DFT results

Within r2SCAN+rVV10, LiGaI3 in P21/m, no. 11 is found to have a d_NN(Ga–Ga) of 2.43 angstrom, a minimum Ga–I interatomic distance of 2.61 angstrom and a minimum Li–I interatomic distance of 2.92 angstrom.
Ti4Co8Ga3Ge in R-3m, no. 166 was studied in DFT-r2SCAN, where its minimum Co–Ge interatomic distance equals 2.50 angstrom, its minimum Ti–Co interatomic distance equals 2.50 angstrom and its minimum Co–Ga interatomic distance equals 2.51 angstrom.
Na2ZnGe in Cmcm was studied in DFT-r2SCAN, where its minimum Zn–Ge interatomic distance equals 2.40 angstrom and its minimum Na–Ge interatomic distance equals 3.12 angstrom.
Ca3MgPd3 in Cmcm was studied in DFT-r2SCAN, where its minimum Mg–Pd interatomic distance equals 2.63 angstrom, its d_NN(Pd–Pd) equals 2.72 angstrom and its minimum Ca–Pd interatomic distance equals 3.03 angstrom.
Within r2SCAN+rVV10, K2CaPaSe4 in P2/m, no. 10 is found to have a minimum Pa–Se interatomic distance of 2.84 angstrom, a minimum Ca–Se interatomic distance of 2.97 angstrom and a minimum K–Se interatomic distance of 3.24 angstrom.
Within r2SCAN+U, VO(H2PO4)2 in P4/ncc, no. 130 is found to have a minimum H–O interatomic distance of 0.98 angstrom, a minimum P–O interatomic distance of 1.50 angstrom and a minimum V–O interatomic distance of 1.61 angstrom.
Within DFT-r2SCAN, Sc3CuC4 in Immm, no. 71 is found to have a d_NN(C–C) of 1.41 angstrom, a minimum Cu–C interatomic distance of 2.19 angstrom and a minimum Sc–C interatomic distance of 2.34 angstrom.
Within r2SCAN+rVV10, C12H10AgN5O3 in P-1, no. 2 is found to have a minimum C–H interatomic distance of 1.08 angstrom, a minimum O–N interatomic distance of 1.25 angstrom, a d_NN(N–N) of 1.31 angstrom, a minimum C–N interatomic distance of 1.34 angstrom and a minimum Ag–N interatomic distance of 2.18 angstrom.